DFT results

Crystal & Symmetry & Theory & Result \\
\hline
CsH$_{4}$NO & P2$_{1}$/c & r2SCAN+rVV10 & calculated smallest valence-to-conduction band separation at the same k-point 4.84 eV \\
K3MgCl5 & I4/mcm & HSE06 hybrid DFT & calculated smallest valence-to-conduction band separation at the same k-point 5.95 eV; calculated band gap with SOC 5.80 eV \\
HgFeHF6 & P1 & HSE06 hybrid DFT & calculated smallest valence-to-conduction band separation at the same k-point 4.68 eV; calculated band gap with SOC 4.38 eV \\
F$_{8}$Li$_{2}$Mn$_{3}$ & P$\bar{1}$ & HSE06 hybrid DFT & calculated smallest valence-to-conduction band separation at the same k-point 5.35 eV \\
NpSSe$_{2}$ & P2$_{1}$/m & HSE06 hybrid DFT & calculated smallest valence-to-conduction band separation at the same k-point 1.33 eV \\
Ba$_{3}$Cu$_{2}$Fe$_{2}$O$_{5}$Se$_{2}$ & I4/mmm & r2SCAN meta-GGA & calculated smallest valence-to-conduction band separation at the same k-point 0.28 eV \\
Ba$_{2}$OS & Pnma & HSE06 hybrid DFT & calculated smallest valence-to-conduction band separation at the same k-point 3.29 eV; calculated band gap with SOC 3.28 eV \\
SrPtSeO6 & P312 & HSE06 hybrid DFT & calculated smallest valence-to-conduction band separation at the same k-point 4.05 eV; calculated band gap with SOC 3.79 eV; calculated direct gap E$_{g}$,dir with spin-orbit coupling included 3.79 eV \\
Br$_{8}$Li$_{3}$Tl$_{3}$Zn & R$\bar{3}$m & HSE06 hybrid DFT & calculated smallest valence-to-conduction band separation at the same k-point 3.39 eV; calculated band gap with SOC 2.45 eV; calculated direct gap E$_{g}$,dir with spin-orbit coupling included 3.19 eV \\
tin hypothiodiphosphate & R$\bar{3}$ & GW (G₀W₀@r2SCAN) & calculated smallest valence-to-conduction band separation at the same k-point 2.66 eV; quasiparticle renormalization factor Z at the VBM 0.76; Z$_{CBM}$ 0.78; calculated band gap with SOC 2.37 eV; calculated direct gap E$_{g}$,dir with spin-orbit coupling included 2.63 eV \\
NiOSSn & P$\bar{1}$ & HSE06 hybrid DFT & calculated smallest valence-to-conduction band separation at the same k-point 1.94 eV; calculated band gap with SOC 1.53 eV \\
C$_{10}$H$_{11}$Br$_{3}$N$_{4}$NiO & P$\bar{1}$ & HSE06 hybrid DFT & calculated smallest valence-to-conduction band separation at the same k-point 3.72 eV \\
K$_{2}$Co(SO$_{4}$)$_{2}$·6H$_{2}$O Tutton's salt & - & r2SCAN+U & calculated smallest valence-to-conduction band separation at the same k-point 4.03 eV \\
Ag$_{3}$K$_{4}$O$_{6}$ & C2/m & r2SCAN meta-GGA & calculated smallest valence-to-conduction band separation at the same k-point 0.44 eV \\
cadmium pyroantimonate & Imma & HSE06 hybrid DFT & calculated smallest valence-to-conduction band separation at the same k-point 2.53 eV; calculated band gap with SOC 2.53 eV; calculated direct gap E$_{g}$,dir with spin-orbit coupling included 2.53 eV \\
AgAlCl$_{6}$Cs$_{2}$ & P$\bar{3}$m1 & r2SCAN+rVV10 & calculated smallest valence-to-conduction band separation at the same k-point 4.02 eV \\